Computed values

| Compound | Symmetry | System | Method | Result |
|---|---|---|---|---|
| B2 AlRu | Pm-3m | - | DFT-PBEsol | electronic DOS in a window of about ±0.4 eV centered on the Fermi energy 0.734 states/eV per atom; ħω_p (directional average) 7.871 eV; ρ_0λ averaged over transport directions 5.533 10⁻¹⁶ Ω m² |
| SnFe3 | - | (0001) film, around 8 angstroms thick, outermost tin swapped out for silicon | DFT-PBEsol | electronic DOS in a window of about ±0.2 eV centered on the Fermi energy 0.762 states/eV per atom; spin polarization P close to the Fermi level -28.13 %; largest single-site spin moment (m_max) 2.455 μ_B |